Within one-shot HSE06 on r2SCAN+rVV10 orbitals and geometries, a T-phase (P42/nmc) Hf₀.₅Zr₀.₅O₂ (110) film with 6 layers of metal ions and vacuum on both sides (hkl relative to a 3.6 Å × 3.6 Å × 5.2 Å cell, alternating Hf and Zr cation planes, each surface covered with 2 NH₃ per 26 Å² cell) (remark: not checked against measurements; it may have no barrier to the lower form; sensitive to the arrangement of H; only metastable) is found to have a Δ(E_vac − E_VBM) relative to the bare film (bulk VBM, mean of the two faces) of -2.59 eV.